DFT results

Task: estimate the DFT-HSE06 result for LiMgSbO4 (Imma).
Answer: calculated energy gap 4.5 eV

Q: What does GW (G0W0 from HSE06) give for tetragonal ordered BeTe₀.₅Se₀.₅ (P4̄m2, No. 115)?
A: The calculated energy gap is 3.4 eV.